First-principles data

| Compound | Space group | Method | Remark | Formation energy referenced to the P4/mmm phases of Ba2ZrPbO6 and Ba2HfPbO6 [meV atom⁻¹] |
|---|---|---|---|---|
| Ba4HfZrPb2O12 | I4/mmm | WC | doubtful: it includes the strain energy of another functional's geometry | -0.160 |